Simulation summary

Task: estimate the r2SCAN+rVV10 result for a free-standing (112) slab of tetragonal (P42/nmc) HfO₂ with 16 cation layers (clean slab with symmetry constraints, indexed to a 3.6 × 3.6 × 5.2 Å bulk cell) (remark: this method missed its lab check; keeps its phase only while its symmetry is held).
Answer: change from the bulk in the spacing between cation layers 7 and 8 (counted from the surface, mean of both faces) 0.0 % and change from the bulk in the spacing between cation layers 8 and 9 (counted from the surface, mean of both faces) 0.0 %

Task: estimate the r2SCAN+rVV10 result for a free-standing (111) slab of polar orthorhombic (Pca21) Hf₀.₅Zr₀.₅O₂ with 8 cation layers (polar c axis, alternating Hf/Zr planes, 4 × (O → 2 F) per 45 Å² surface cell on each side) (remark: not checked against measurements).
Answer: change from the bulk in the spacing between cation layers 7 and 8 (counted from the polarization's positive face) 4.3 %

Task: estimate the r2SCAN+rVV10 result for a free-standing (011) film of 8 cation layers cut from polar orthorhombic (Pca21) ZrO2 (polar axis c, in-plane lattice relaxed, with areas as cut, bare, faces named by its polarization as cut) (remark: this method missed its lab check; the film left that phase as it relaxed, and what it became depends on the search).
Answer: change from the bulk in the spacing between cation layers 7 and 8 (counted from the polarization's positive face) -38.9 %